Simulation summary

formula  space group  system  method  formation energy [eV atom⁻¹]
ordered NbAs$_{0.75}$P$_{0.25}$  P1, triclinic  P1 atomic arrangement with 50% mixed pairs  PBEsol  -0.8